We ran revPBE on ordered In0.5Al0.5Sb in P-4m2, No. 115 (+2% biaxial strain in the (110) plane) and found that its average electron effective mass is 0.03 m_0.